FeCo<sub>3</sub> in Cmmm (+2.4% biaxial strain in the (001) plane) was studied in DFT-PBEsol, where its cell volume per atom equals 11.0 Å³ per atom.
LiSbS<sub>2</sub> in P-3m1 was studied in PET-MAD-S 1.6+D3(BJ) (machine-learned potential), where its cell volume per atom equals 20.1 Å³ per atom.